## diamond cubic Si in Fd-3m, vacancy of Si next to interstitial H, charge 0, Cs symmetry, local vibrational mode: the highest of 3, mainly a stretch of Si-H
HSE06 at r2SCAN's lattice results
ω_harm (64-site cell, 1 k-point): 2131 1/cm

## HF-adsorbed a-InGaZnO₄ (12.0 HF/nm², initially bare surface), reaction HF(g) → HF(surface, split or whole), lateral cell area of 1.16 nm²
HSE06//r2SCAN+rVV10 results
remark: not checked against measurements; a rebuilt layer, which a real surface needn't reach; one patch of a glass that a learned potential made
coverage-averaged reaction energy, 0 → this coverage: -1.19 eV
incremental reaction energy, averaged from 7.7 per nm² up to this coverage: -0.87 eV

## amorphous InGaZnO_x (In/Ga/Zn molar ratio 2/1/1), O atom (bonded to 1 In, 1 Ga and 1 Zn at 1.82 to 2.09 Å), melt-quench model no. 1, without defects
r2SCAN with semicore states results
remark: such values missed their lab check; a learned potential made the glass
¹⁷O quadrupolar coupling constant C_Q: 5.57 MHz

## uncovered (0001) face of cobalt, surface Co atom (bonded to 9 Co, and to O and C of the adsorbate; level with the adsorbate-free surface's top heavy atom; one of 2 alike) beside reacted Mo(CO)6 (split into C5MoO5 (on Co) and CO (on Co)), coverage = 1.19/nm2
RPBE ΔSCF on r2SCAN+rVV10 geometries results
remark: its lab check passed, but had no case like this; its calibration, in a metal, may not carry over; other products may be lower; about the mean of a spin-split line
EB(Co 2p3/2) (EF = 0, calibrated to one experimental line): 778.12 eV

## solid W(C6H9N2O)2O2 (C6H9N2O has SMILES CC(C)([O-])n1cccn1), molecular crystal, space group Cc, 2 formula units per primitive cell, hypothetical packing copied from the Mo analogue
r2SCAN-D4//rev-vdW-DF2 results
remark: the same calculation in rev-vdW-DF2 missed its lab check on differences between like compounds
static sublimation energy without vibrational contributions: 158.3 kJ mol⁻¹
molar enthalpy of sublimation at T = 298 K, taken as the electronic sublimation energy minus 2RT: 153.4 kJ mol⁻¹
D4 term of the sublimation energy excluding zero-point and thermal effects: 72.5 kJ mol⁻¹

## amorphous InGaZnO_x (In/Ga/Zn molar ratio 1/1/4), Zn atom (bonded to 4 O; 3.08 Å from the defect) at an O vacancy holding two H (charge 0; as two H on metals; the missing O was bonded to 4 Zn; nearest metals Zn at 1.9 Å, Zn at 2.0 Å, Zn at 2.1 Å, Zn at 2.1 Å and Zn at 3.7 Å)
r2SCAN results
remark: not checked against measurements; a learned potential made the glass; includes a lasting rearrangement of the glass; with the core hole its sign may differ
initial-state contribution to the Zn 1s binding energy shift from the average over Zn atoms in the defect-free film: -0.08 eV
initial-state contribution to the Zn 1s binding energy shift, referenced to the same atom with no defect present: 0.03 eV

## Mo self-diffusion in bulk bcc Mo
r2SCAN results
remark: this method missed its lab check
activation energy of diffusion, Ea, with any defect formation energy included: 4.42 eV

## hydrogen-passivated (2×1) reconstruction of the silicon (001) surface, outside the reaction site, reaction SiH3CH3(g) → SiH3* + CH3* (dissociative adsorption; SiH3 goes to the Ge atom and CH3 to the Si atom) at the two atoms of one dimer (bare Si and bare Ge), 2.36 nm² slab cell
r2SCAN+rVV10 results
remark: not checked against measurements
adsorption energy before reaction, E(adsorbed) − E(separated): -0.54 eV
reaction energy with the separated reactants as the zero of energy, to the product: -2.18 eV

## Zr(NEtMe)4 adsorbed on a free sheet of graphene, coverage 0.77 per nm², intact
RPBE-D3//r2SCAN+rVV10 results
remark: not checked against measurements
E_ads (negative for stable adsorption): -0.79 eV

## amorphous SiO₂ with 4.1×10¹⁴ OH/cm², full inhibitor layer of benzoic acid (bound by PhCOOH + OH* → C7H5O2* + H2O), 1.45 nm² periodic slab, molecular surface concentration 3.4 nm⁻²
r2SCAN+rVV10 results
remark: one patch of a glass that a learned potential made; the slab has a lower form
average O-Si distance in the surface bonds: 1.65 angstrom
average total Bader charge of the largest chemisorbed fragment of a molecule: -0.84 e
shift in the slab cell's dipole moment on inhibitor coverage, relative to the uninhibited surface (positive end towards vacuum counted as positive): 0.96 e Å

## F⁻ attack on a Si(OH)₃-NHSi(CH₃)₃ cluster representing SiCN with Si–N bond rupture in aqueous medium, explicit solvation by 3 further H2O, 1 mol dm⁻³ etchant, by an associative mechanism
ωB97M-V/SMD//B3LYP-D4 results
remark: this method missed its lab check; ωB97M-V's Si-N barriers are far below those from measured etch rates
Gibbs free energy of activation ΔG‡ at 25 °C for the greatest climb from the reactants or any previously reached minimum: 68.5 kJ mol⁻¹
common logarithm of the transition-state theory (TST) rate per bond per second in 1 molar etchant at 25 °C: 0.8
log k2 (Eyring, per bond, k2 in M⁻¹ s⁻¹, 25 °C, infinite dilution): 0.8

## Pd₃In in Pm3̄m, No. 221
PBEsol results
remark: not checked against measurements
squared Drude plasma energy: 28.0 eV²

## cubic boron arsenide in F4̄3m, No. 216, C on the B site, defects of charge +1, ignoring scattering from mobile carriers
r2SCAN + T-matrix and Boltzmann transport results
remark: this method missed its lab check on dopants that give free carriers
lattice thermal conductivity (LTC) with 1 × 10^17 defects/cm^3 at T = 300 K: 1450 W m⁻¹ K⁻¹
lattice thermal conductivity at 300 K for a defect concentration of 1 × 10¹⁸ cm⁻³: 1430 W m⁻¹ K⁻¹
phonon contribution to the thermal conductivity at 300 K with 1 × 10¹⁹ defects per cm³: 1280 W m⁻¹ K⁻¹
phononic thermal conductivity at 300 K with 1 × 10²⁰ defects per cubic centimeter: 687 W m⁻¹ K⁻¹
lattice thermal conductivity at 300 K for a defect concentration of 1 × 10²¹ cm⁻³: 219 W m⁻¹ K⁻¹

## rutile tin dioxide in P4₂/mnm, No. 136, interstitial Si atom
r2SCAN with HSE06 band edges results
remark: a lower state may be missing; a further charge may be stable
highest stable charge state: 4 e
lowest stable charge state q: 0.00 e

## Cl segregant at the coincidence interface between Mo(110) and β-Si₃N₄(0001), areal solute density 1/1.05 nm⁻², commensurate 15:2 surface cells, θ = 19.5°, ε(Si₃N₄) = 3.6%, 1.5%
r2SCAN results
remark: not checked against measurements; an idealized interface, with no sites tried inside the Si3N4; the fracture surfaces are metastable
solute segregation energy to the free Mo fracture surface relative to a substitutional site in bulk Mo (negative if bound): -6.40 eV

## polar o-phase (Pca21) HfO₂ (101) film with 8 layers of metal ions and vacuum on both sides, polar axis along c, under +3% biaxial strain, clean surfaces
one-shot HSE06 on r2SCAN+rVV10 orbitals and geometries results
remark: not checked against measurements
energy of the corresponding bulk at the same strain with respect to unstrained monoclinic (P21/c) bulk: 133.7 meV per cation

## amorphous-phase Nb₂O₅, one Ne atom, diffusion bottleneck of a single cell, in an Nb5O5 ring, centered 2.13 Å from the closest atom of the guest-free glass, closest contact d(Ne–O) = 2.33 Å
r2SCAN+rVV10 results
remark: a learned potential made the glass
jump length across the barrier: 7.4 angstrom
greatest start-to-end displacement of an atom of the glass matrix in the activated hop: 0.1 angstrom
energy barrier for that single jump from its higher-energy side at coarser settings: 0.67 eV
ETS − E(deeper site) for that single hop at coarser settings: 0.75 eV

## gas-phase dissociation S(OH)(OEt) → S(OEt) + OH
ωB97M-V//ωB97X-D3(BJ) results
remark: not checked against measurements
bond dissociation energy (BDE) at 0 K: 3.14 eV

## bilayer of α-In2Se3 (fourfold side down) in AbBcA CbBaC stacking, stacking sequence read from the bottom up, capital letters denote anions
optB86b-vdW results
remark: not checked against measurements; rough, as the gap is nearly or fully closed; a layer's own planes slip at some shifts, so it may keep its form only by symmetry; sensitive to the choice of valence shells
energy relative to AbBcA BaAcB stacking: -1.24 meV per unit cell
distance from the top atomic plane of the lower layer to the bottom atomic plane of the upper layer: 2.970 angstrom

## single interstitial Cu atom in a-MgSiO₃, q = +1, cell-to-cell mean
RPA on r2SCAN's orbitals results
remark: not checked against measurements; a learned potential made the glass; from 1 of 2 cells
change in the 10 Å migration barrier from the lowest site, relative to r2SCAN: 0.07 eV

## zinc replacing one host atom in the outermost plane of the aluminum (111) surface
rev-vdW-DF2 results
Δz of Zn from the topmost clean-surface atoms (positive outward): 0.03 angstrom
off-centre displacement of the zinc atom: 0.03 angstrom
shortest Zn–Al distance: 2.84 angstrom
Bader effective charge of Zn: -0.38 e
max. host atom displacement: 0.03 angstrom

## HfCl₄ on a (2×1)-O overlayer at threefold hollows on W(110), θ_O = 1/2 ML, 0.88 intact molecules per nm²
r2SCAN+rVV10 results
remark: partly dissociated, with a bond stretched by over 18%; at best metastable, as a reacted form is lower in r2SCAN+rVV10
net QTAIM charge of the adsorbate: -0.02 e
adsorbate-induced work-function shift, Δφ: 0.56 eV

## tantalum in Im3̄m, No. 229, diffusion of the Mo_Ta-V_Ta complex, path: the lowest for long-range travel
r2SCAN results
barrier height for migration: 1.38 eV

## splitting of chemisorbed C₂H₅ into adsorbed CH₃CH and a hydrogen adatom on Al-terminated θ-CuAl₂(001)
r2SCAN+rVV10//rev-vdW-DF2 results
remark: not checked against measurements
reaction energy relative to isolated adsorbed species, without coadsorbate interactions: -0.01 eV

## perovskite modification of SrTiO₃, coherently strained (001) film, biaxial ε∥ = -1%, I4cm symmetry, referred to pseudocubic axes with b ≥ a
PBEsol results
remark: the same calculation in PBEsol on the r2SCAN+rVV10 structure missed its lab check
ion-clamped dielectric constant in the a direction: 6.27
clamped-ion permittivity along the b axis: 6.27
cc component of the high-frequency dielectric tensor ε∞: 6.00

## LiPd in P6̄m2, No. 187, r2SCAN-relaxed structure
PBEsol + Boltzmann transport with a constant mean free path results
remark: not checked against measurements
relative resistivity change in a transverse magnetic field (orbital effect, averaged over three axes, B times mean free path of 100 T nm): 0.52 %
relative resistivity change in a transverse magnetic field (orbital effect, averaged over three axes, B times mean free path of 1000 T nm): 13 %
orbital Δρ∥/ρ0 averaged over three axes at Bℓ = 100 T·nm: 0.009 %
orbital Δρ∥/ρ0 averaged over three axes at Bℓ = 1000 T·nm: 0.29 %

## reaction of the SiGe oxide model cluster GeF₃-OSiH₃ with HF and H₃O⁺ in water that breaks the Ge–O bond, associative mechanism, 3 additional explicit waters, preformed etchant complex at 1 mol/L
ωB97M-V/SMD//B3LYP-D4 results
remark: this method missed its lab check; the change with temperature is unreliable; rough, as its top isn't a saddle
Gibbs free energy of activation ΔG‡ at 80 °C for the greatest climb from the reactants or any previously reached minimum: 51.9 kJ mol⁻¹
log10 k (Eyring, per bond, k in s⁻¹, 80 °C, 1 M preassociated etchant): 5.2

## Ce:ZrO₂, tetragonal P42/nmc, 12.5% cation-site substitution, dopants ordered into adjacent cation planes in turn perpendicular to the polar-phase c axis, fully relaxed Zr₂₈Ce₄O₆₄ supercell
r2SCAN+rVV10 results
average Born effective charge of Ce: 5.42 e
average Born effective charge of Zr: 5.51 e
average Born effective charge of O: -2.75 e

## Cl–Re pair (neutral atoms, isolated), lowest electronic state identified
scalar-relativistic r2SCAN results
E_HOMO at R = 0.3 Å: -4.54 eV
E_HOMO at R = 0.35 Å: -4.49 eV
E_HOMO at R = 0.4 Å: -5.26 eV
E_HOMO at R = 0.45 Å: -5.22 eV
E_HOMO at R = 0.5 Å: -5.39 eV
E_HOMO at R = 0.6 Å: -5.07 eV

## amorphous InGaZnO_x (In/Ga/Zn molar ratio 2/3/1), O atom (bonded to 3 Ga; 3.66 Å from the defect) at interstitial H (charge -1; as H on metal; nearest metals In at 1.8 Å, Ga at 1.8 Å, Zn at 2.8 Å, Ga at 3.0 Å and In at 3.1 Å)
HSE06 on r2SCAN geometries results
remark: such values missed their lab check; a learned potential made the glass; usually not the lowest form at this charge
¹⁷O quadrupolar coupling constant C_Q: 5.31 MHz

## reaction I2* → 2 I* on N-terminated ε-TaN(10-11)
harmonic transition-state theory on RPBE//rev-vdW-DF2 results
remark: no saddle, as the path falls straight to the products; a reactant or product has no intact minimum
log10 of the reverse rate constant in s⁻¹ at 300 °C, per site at unit coverages: -11.8

## HfO₂/SiO₂/strained-Si₀.₇₅Ge₀.₂₅(001) stack (Si in-plane lattice parameter), Si atom (bonded to 3 Si at 2.35 to 2.37 Å and 1 Ge at 2.39 Å; 7.3 Å into the Si0.75Ge0.25 from the Si0.75Ge0.25/SiO2 interface at the channel's lower face) in a stack
HSE06 results
remark: one small model of the interface; the alloy is an ordered stand-in
ground-state Si partial charge from intrinsic atomic orbitals: 0.02 e